DFT results

TASK predicts that Cs₂GeCl₂At₂ in I4/mmm, #139 (at the lattice parameters of Cs₂SnCl₂At₂) has a hole mass (harmonic mean over directions) of 0.930 m_e.